Rb$_2$CrCl$_6$ (space group I4/mmm, tetragonal) | DFT-LDA | depth of absorption at 30.4 nm by TDDFT: 77.1 nm | depth of absorption at 58.4 nm by TDDFT: 8.1 nm | reflectance at 30.4 nm by TDDFT: 0.49 % | reflectance at 58.4 nm by TDDFT: 11.9 % | depth of absorption at 30.4 nm over that at 58.4 nm: 9.5
LiAlCl$_4$ (space group I$\bar{4}$, tetragonal) | DFT-LDA | depth of absorption at 30.4 nm by TDDFT: 479.1 nm | depth of absorption at 58.4 nm by TDDFT: 13.6 nm | reflectance at 30.4 nm by TDDFT: 0.24 % | reflectance at 58.4 nm by TDDFT: 6.5 % | depth of absorption at 30.4 nm over that at 58.4 nm: 35.2
Re$_3$BeAlSi$_4$ (space group P4/nmm, tetragonal) | DFT-LDA | depth of absorption at 30.4 nm by TDDFT: 69.3 nm | depth of absorption at 58.4 nm by TDDFT: 10.9 nm | reflectance at 30.4 nm by TDDFT: 0.34 % | reflectance at 58.4 nm by TDDFT: 43.7 %
Li2BeCl4 (space group I-42m) | DFT-LDA | depth of absorption at 30.4 nm by TDDFT: 406.2 nm | depth of absorption at 58.4 nm by TDDFT: 14.0 nm | reflectance at 30.4 nm by TDDFT: 0.22 % | reflectance at 58.4 nm by TDDFT: 6.6 % | depth of absorption at 30.4 nm over that at 58.4 nm: 28.9
EuS2 (space group I4/mcm) | DFT-LDA | depth of absorption at 30.4 nm by TDDFT: 37.0 nm | depth of absorption at 58.4 nm by TDDFT: 15.1 nm | reflectance at 30.4 nm by TDDFT: 0.75 % | reflectance at 58.4 nm by TDDFT: 4.5 % | depth of absorption at 30.4 nm over that at 58.4 nm: 2.4
SbCl$_3$ (space group P6$_3$/m, hexagonal) | DFT-LDA | depth of absorption at 30.4 nm by TDDFT: 163.6 nm | depth of absorption at 58.4 nm by TDDFT: 15.5 nm | reflectance at 30.4 nm by TDDFT: 0.18 % | reflectance at 58.4 nm by TDDFT: 5.4 % | depth of absorption at 30.4 nm over that at 58.4 nm: 10.5
cotunnite-type EuCl$_2$ | DFT-LDA | depth of absorption at 30.4 nm by TDDFT: 35.9 nm | depth of absorption at 58.4 nm by TDDFT: 11.1 nm | reflectance at 30.4 nm by TDDFT: 0.79 % | reflectance at 58.4 nm by TDDFT: 5.8 % | depth of absorption at 30.4 nm over that at 58.4 nm: 3.2
Li2BeSiS4 (space group I-4) | DFT-LDA | depth of absorption at 30.4 nm by TDDFT: 375.7 nm | depth of absorption at 58.4 nm by TDDFT: 21.7 nm | reflectance at 30.4 nm by TDDFT: 0.20 % | reflectance at 58.4 nm by TDDFT: 8.7 % | depth of absorption at 30.4 nm over that at 58.4 nm: 17.3
K$_2$NaAlH$_6$ (space group Fm$\bar{3}$m, cubic) | DFT-LDA | depth of absorption at 30.4 nm by TDDFT: 52.7 nm | depth of absorption at 58.4 nm by TDDFT: 29.1 nm | reflectance at 30.4 nm by TDDFT: 0.38 % | reflectance at 58.4 nm by TDDFT: 0.90 % | depth of absorption at 30.4 nm over that at 58.4 nm: 1.8
EuTh$_2$B$_6$C$_3$ (space group R$\bar{3}$m, rhombohedral) | DFT-LDA | depth of absorption at 30.4 nm by TDDFT: 25.2 nm | depth of absorption at 58.4 nm by TDDFT: 9.9 nm | reflectance at 30.4 nm by TDDFT: 1.7 % | reflectance at 58.4 nm by TDDFT: 8.2 %
TcOs$_2$ (space group P6$_3$/mmc, hexagonal) | r²SCAN | depth of absorption at 30.4 nm by TDDFT: 20.2 nm | depth of absorption at 58.4 nm by TDDFT: 3.6 nm | reflectance at 30.4 nm by TDDFT: 0.78 % | reflectance at 58.4 nm by TDDFT: 42.8 %
VOs (space group Pm$\bar{3}$m, cubic) | r²SCAN | depth of absorption at 30.4 nm by TDDFT: 16.7 nm | depth of absorption at 58.4 nm by TDDFT: 5.0 nm | reflectance at 30.4 nm by TDDFT: 0.61 % | reflectance at 58.4 nm by TDDFT: 27.6 %
BeS$_2$ (space group I$\bar{4}$2d, tetragonal) | DFT-LDA | depth of absorption at 30.4 nm by TDDFT: 259.2 nm | depth of absorption at 58.4 nm by TDDFT: 15.5 nm | reflectance at 30.4 nm by TDDFT: 0.33 % | reflectance at 58.4 nm by TDDFT: 14.4 % | depth of absorption at 30.4 nm over that at 58.4 nm: 16.7
MgS$_2$ (space group R$\bar{3}$m, rhombohedral) | DFT-LDA | depth of absorption at 30.4 nm by TDDFT: 376.2 nm | depth of absorption at 58.4 nm by TDDFT: 24.7 nm | reflectance at 30.4 nm by TDDFT: 0.16 % | reflectance at 58.4 nm by TDDFT: 6.7 % | depth of absorption at 30.4 nm over that at 58.4 nm: 15.2
CsAmCl3 (space group P4/mbm) | DFT-LDA | depth of absorption at 30.4 nm by TDDFT: 46.9 nm | depth of absorption at 58.4 nm by TDDFT: 14.5 nm | reflectance at 30.4 nm by TDDFT: 0.43 % | reflectance at 58.4 nm by TDDFT: 3.9 % | depth of absorption at 30.4 nm over that at 58.4 nm: 3.2
cubic KMgCl$_3$ | r²SCAN | depth of absorption at 30.4 nm by TDDFT: 111.5 nm | depth of absorption at 58.4 nm by TDDFT: 11.7 nm | reflectance at 30.4 nm by TDDFT: 0.47 % | reflectance at 58.4 nm by TDDFT: 6.7 % | depth of absorption at 30.4 nm over that at 58.4 nm: 9.5
Ba$_2$OsH$_6$ (space group Fm$\bar{3}$m, cubic) | DFT-LDA | depth of absorption at 30.4 nm by TDDFT: 43.1 nm | depth of absorption at 58.4 nm by TDDFT: 8.0 nm | reflectance at 30.4 nm by TDDFT: 0.63 % | reflectance at 58.4 nm by TDDFT: 8.8 % | depth of absorption at 30.4 nm over that at 58.4 nm: 5.4
PtB (space group P6$_3$/mmc, hexagonal) | DFT-LDA | depth of absorption at 30.4 nm by TDDFT: 11.0 nm | depth of absorption at 58.4 nm by TDDFT: 5.8 nm | reflectance at 30.4 nm by TDDFT: 3.27 % | reflectance at 58.4 nm by TDDFT: 24.2 %
Ba$_2$H$_2$S (space group P$\bar{3}$m1, trigonal) | DFT-LDA | depth of absorption at 30.4 nm by TDDFT: 82.3 nm | depth of absorption at 58.4 nm by TDDFT: 7.5 nm | reflectance at 30.4 nm by TDDFT: 0.41 % | reflectance at 58.4 nm by TDDFT: 9.4 % | depth of absorption at 30.4 nm over that at 58.4 nm: 10.9
EuPaS$_4$ (space group I4$_1$/amd, tetragonal) | DFT-LDA | depth of absorption at 30.4 nm by TDDFT: 27.2 nm | depth of absorption at 58.4 nm by TDDFT: 17.1 nm | reflectance at 30.4 nm by TDDFT: 0.82 % | reflectance at 58.4 nm by TDDFT: 4.5 % | depth of absorption at 30.4 nm over that at 58.4 nm: 1.6
rock-salt MoC | DFT-LDA | depth of absorption at 30.4 nm by TDDFT: 7.3 nm | depth of absorption at 58.4 nm by TDDFT: 4.9 nm | reflectance at 30.4 nm by TDDFT: 3.6 % | reflectance at 58.4 nm by TDDFT: 31.7 %
ordered Zr$_{0.25}$Ti$_{0.75}$C (space group Pm$\bar{3}$m, cubic) | r²SCAN | depth of absorption at 30.4 nm by TDDFT: 9.3 nm | depth of absorption at 58.4 nm by TDDFT: 6.9 nm | reflectance at 30.4 nm by TDDFT: 1.84 % | reflectance at 58.4 nm by TDDFT: 26.6 %
WBe$_2$ (space group Fd$\bar{3}$m, cubic) | DFT-LDA | depth of absorption at 30.4 nm by TDDFT: 23.2 nm | depth of absorption at 58.4 nm by TDDFT: 9.0 nm | reflectance at 30.4 nm by TDDFT: 0.27 % | reflectance at 58.4 nm by TDDFT: 35.1 %
PbEuCl$_4$ (space group P4/mmm, tetragonal) | DFT-LDA | depth of absorption at 30.4 nm by TDDFT: 36.8 nm | depth of absorption at 58.4 nm by TDDFT: 12.7 nm | reflectance at 30.4 nm by TDDFT: 0.39 % | reflectance at 58.4 nm by TDDFT: 4.7 % | depth of absorption at 30.4 nm over that at 58.4 nm: 2.9